Calculated properties

- CH₃CC* → CH₃C* + C* on Ir(111): optB88-vdW//rev-vdW-DF2 (remark: the same calculation in rev-vdW-DF2 missed its lab check; the saddle has no imaginary mode on a rigid slab; the barrier may be too low, as DFT didn't follow the whole path) activation barrier from the adsorbed reactant 0.77 eV
- reaction Ru(Me-amd)2* → Ru(Me-amd)* + Me-amd* on Ru(0001), Me-amd: N,N'-dimethylacetamidinate: r2SCAN+rVV10//rev-vdW-DF2 (remark: the same calculation in rev-vdW-DF2 missed its lab check) activation barrier from the adsorbed reactant 0.79 eV
- decomposition SiHF* → SiF* + H* over Si-terminated IrSi(011), indexed with b < a < c: RPBE//rev-vdW-DF2 activation barrier from the adsorbed reactant 0.47 eV
- reaction CH3* → CH2* + H* on Al/Ni-terminated NiAl(110) precovered with 8.5 CH3 per nm², 0.94 nm² cell: optB88-vdW//rev-vdW-DF2 (remark: the same calculation in rev-vdW-DF2 missed its lab check on clean surfaces' barriers; the layer rearranges into a higher form than its reference, and a lower one may exist) activation barrier from the adsorbed reactant 0.93 eV, reverse activation barrier from the separately adsorbed products 0.62 eV, energy of the transition state less that on the clean surface, both relative to the gas 0.78 eV
- the reaction CH3C* → CH2C* + H* on Al-terminated γ-TiAl(110): optB88-vdW//rev-vdW-DF2 (remark: the same calculation in rev-vdW-DF2 missed its lab check) activation barrier from the adsorbed reactant 0.93 eV
- cleavage of a bond to H in SiH₃OCH(CH₂N(CH₃)₂)(CH₃)* forming SiH₂OCH(CH₂N(CH₃)₂)(CH₃)* and H* on NiSi(111) terminated by a mixed Ni/Si layer: RPBE//rev-vdW-DF2 (remark: the saddle has no imaginary mode on a rigid slab; it probably has a faster way to split; DFT didn't follow the whole path; the reactant is unbound in this method, so this means little) activation barrier from the adsorbed reactant 0.69 eV
- reaction BC* → B* + C* on Ru/Si-terminated CsCl-type RuSi(110): r2SCAN+rVV10//rev-vdW-DF2 (remark: the same calculation in rev-vdW-DF2 missed its lab check; the surface itself rearranges) activation barrier from the adsorbed reactant 1.20 eV
- the reaction CHOH* → CH* + OH* on Si-terminated tetragonal WSi2(112): optB88-vdW//rev-vdW-DF2 (remark: the same calculation in rev-vdW-DF2 missed its lab check; the surface itself rearranges) activation barrier from the adsorbed reactant 0.51 eV
- reaction Co(CH2CHCH2)* → Co* + CH2CHCH2* on Si-terminated CoSi2(111) precovered with 16.1 Si per nm², 1.12 nm² cell: rev-vdW-DF2 (remark: this method missed its lab check on clean surfaces' barriers) activation barrier from the adsorbed reactant 0.89 eV, reverse activation barrier from the separately adsorbed products 0.61 eV, energy of the transition state less that on the clean surface, both relative to the gas 0.43 eV
- reaction Ti(CH3CH(CH3)O)3(NH3)* → Ti(CH3CH(CH3)O)3(NH2)* + H* on N/Ti-terminated TiN(100): optB88-vdW//rev-vdW-DF2 (remark: the same calculation in rev-vdW-DF2 missed its lab check) activation barrier from the adsorbed reactant 0.66 eV
- surface reaction CpH(ads) → Cp(ads) + H(ads) on IrAl(110) with Al/Ir termination: r2SCAN+rVV10//rev-vdW-DF2 (remark: the same calculation in rev-vdW-DF2 missed its lab check) activation barrier from the adsorbed reactant 1.06 eV, energy of the transition state relative to the gas-phase reactant -1.39 eV
- SiBr₂I* → SiBr₂* + I* on the Si-terminated (101̄1) surface of hexagonal MoSi₂: RPBE//rev-vdW-DF2 (remark: the surface itself rearranges) activation barrier from the adsorbed reactant 0.08 eV
- loss of one H atom from adsorbed SiH₂Br₂ to the surface, forming SiHBr₂* and H*, on Si-terminated TaSi₂(101̄2): r2SCAN+rVV10//rev-vdW-DF2 (remark: the same calculation in rev-vdW-DF2 missed its lab check; it probably has a faster way to split) activation barrier from the adsorbed reactant 0.03 eV, energy of the transition state relative to the gas-phase reactant -0.97 eV
- reaction Rh(acac)(CO)2* → Rh(acac)(CO)* + CO* on Al/Rh-terminated RhAl(110), acac: acetylacetonate: optB88-vdW//rev-vdW-DF2 (remark: the same calculation in rev-vdW-DF2 missed its lab check) activation barrier from the adsorbed reactant 0.46 eV, energy of the transition state relative to the gas-phase reactant -2.23 eV
- Cu(111): cyclo[CH₂CH₂CH₂CH₂CHCH]* → cyclo[CH₂CH₂CH₂CHCHCH]* + H*: rev-vdW-DF2 (remark: this method missed its lab check) activation barrier from the adsorbed reactant 1.05 eV, energy of the transition state relative to the gas-phase reactant 0.44 eV
- HCO* → CH* + O* on Rh(111): optB88-vdW//rev-vdW-DF2 (remark: the same calculation in rev-vdW-DF2 missed its lab check) activation barrier from the adsorbed reactant 1.32 eV
- bond-breaking step that turns adsorbed CH₃CCHC(CH₂)O into adsorbed CH₃CCHCCH₂ plus oxygen adatom on Al/Co-terminated CoAl(110): optB88-vdW//rev-vdW-DF2 (remark: the same calculation in rev-vdW-DF2 missed its lab check) activation barrier from the adsorbed reactant 0.52 eV
- loss of one H atom from adsorbed CH₃CH₂CH₃ to the surface, forming CH₃CHCH₃* and H*, on Si-terminated NiSi₂(111): optB88-vdW//rev-vdW-DF2 (remark: the same calculation in rev-vdW-DF2 missed its lab check) activation barrier from the adsorbed reactant 1.54 eV, energy of the transition state relative to the gas-phase reactant 1.18 eV
- loss of one O atom from adsorbed CO₂ to the surface, forming CO* and O*, on Al-terminated Al₃Ti(110): rev-vdW-DF2 (remark: this method missed its lab check) activation barrier from the adsorbed reactant 0.08 eV, energy of the transition state relative to the gas-phase reactant -0.74 eV
- reaction CH₃OH* → CH₃* + OH* on Si-terminated PtSi(011) (axes b < a < c): RPBE//rev-vdW-DF2 activation barrier from the adsorbed reactant 0.75 eV, energy of the transition state relative to the gas-phase reactant 0.50 eV
- the reaction SiBrI3* → SiBrI2* + I* on Si-terminated TiSi(210) (axes b < c < a): RPBE//rev-vdW-DF2 (remark: an adsorbate has partly split; it probably has a faster way to split; further bonds break past the saddle) activation barrier from the adsorbed reactant 0.18 eV
- loss of one H atom from adsorbed CH₃O to the surface, forming HCHO* and H*, on Si-terminated Mo₃Si(110): optB88-vdW//rev-vdW-DF2 (remark: the same calculation in rev-vdW-DF2 missed its lab check) activation barrier from the adsorbed reactant 1.25 eV
- reaction Mo(CH2CHCH2)Cp(CO)* → Mo(CH2CHCH2)(CO)* + (Cp)* on Mo(321): r2SCAN+rVV10//rev-vdW-DF2 (remark: the same calculation in rev-vdW-DF2 missed its lab check; the saddle is mainly another motion than the bond's breaking) activation barrier from the adsorbed reactant 0.20 eV
- elementary step Si₃H₈* → SiH₃SiHSiH₃* + H* on the Si termination of C54-TiSi₂(111) at 8.8 nm⁻² Si precoverage, 1.36 nm² cell: optB88-vdW//rev-vdW-DF2 (remark: the same calculation in rev-vdW-DF2 missed its lab check on clean surfaces' barriers) activation barrier from the adsorbed reactant 0.88 eV, reverse activation barrier from the separately adsorbed products 1.50 eV, energy of the transition state relative to the gas-phase reactant 0.25 eV